Simulation summary

Task: estimate the r2SCAN+rVV10//rev-vdW-DF2 result for the CH2CH(CH2)O/Mo(321) adsorption system (remark: the same calculation in rev-vdW-DF2 missed its lab check).
Answer: formation energy relative to CH4(g), H2O(g) and H2(g) 0.88 eV

Task: estimate the DFT-HSE06 result for oxygen vacancy (V_O) in low-density amorphous InGaZnO4 (ρ = 5.53 g/cm³) (mean over 4 sites with 2 In + 1 Ga around the O site, Fermi level at the conduction band minimum, against ½O2) (remark: a learned potential made the glass; not checked against measurements).
Answer: energy of formation for charge state +2 3.52 eV

Task: estimate the r2SCAN+rVV10//rev-vdW-DF2 result for the SiH3/Ru(10-11) adsorption system (remark: the same calculation in rev-vdW-DF2 missed its lab check; some starts fell apart, so it may be short-lived).
Answer: E_f (vs. SiH4(g), H2(g)) -2.95 eV